1. monoclinic GeN4Si2 (P2_1/m), (010) surface plane, 4.4 Å thick layer: PBE+D3 ionization potential 5.8 eV
2. HfZrO4 (Cmmm), (010) surface, 10.4 Å film: PBE ionization potential 6.9 eV